DFT results

Compound	Case	Method	Remark	Result
amorphous HfO2 with 6.7 OH/nm²	reaction O-H* + Hf(NEtMe)4 → O-Hf(NEtMe)3* + HNEtMe (Hf(NEtMe)4 = tetrakis(ethylmethylamido)hafnium), 1.19 nm² periodic slab model	rev-vdW-DF2//r²SCAN+rVV10	r2SCAN+rVV10 missed its lab check on barriers; crowded by its periodic images; includes a rearrangement of the surface; one patch of a glass that a learned potential made	ETS − EIS, with the adsorbed state as initial state (IS) 0.04 eV
bare TiN(100) slab	MoO2Cl2 adsorbed on a full inhibitor layer of methanesulfonic acid (bound by MeSO3H → CH3SO3* + ½ H2; 5.6 per nm²), less one molecule per cell,, 1.78 nm² periodic slab model	optB88-vdW//r²SCAN+rVV10	not checked against measurements; its electronic state is in doubt	ΔE_ads for the molecularly adsorbed state (negative = stable) -1.53 eV
bare Ru(0001) slab	reaction C5H9O2* + H2 → tBuCOOH + H* at a full inhibitor layer of pivalic acid (bound by tBuCOOH → C5H9O2* + ½ H2; 3.8 per nm²), supercell area 1.57 nm², p_gas = 10 Pa	transition-state theory on r²SCAN+rVV10	this method missed its lab check on layers' densities and losses; a bond of the adsorbed molecule is much longer than in the gas	activation energy of the reaction from the adsorbed state, from the local Arrhenius slope at 250 °C 0.68 eV; log10 of the prefactor of the reaction from the adsorbed state in s⁻¹ at 250 °C 12.8; log10[k(250 °C)/s⁻¹] for the adsorbed precursor state reacting 6.2
amorphous SiO2 with 4.1 OH/nm²	reaction O-[C3H9Si]* + Cu(hfac)2 → O-Cu(hfac)* + [C3H9Si]hfac (Cu(hfac)2 = bis(hexafluoroacetylacetonato)copper) at a full inhibitor layer of (dimethylamino)trimethylsilane (bound by SiMe3(NMe2) + H* → SiC3H9* + C2H7N; 2.8 per nm²), less one molecule per cell,, 1.45 nm² periodic slab model	HSE06-D3(BJ)//r²SCAN+rVV10	not checked against measurements; from a constrained structure, not a true saddle; one patch of a glass that a learned potential made; the slab has a lower form	transition-state energy relative to the separated reactants 1.59 eV; ETS − EIS, with the adsorbed state as initial state (IS) 2.48 eV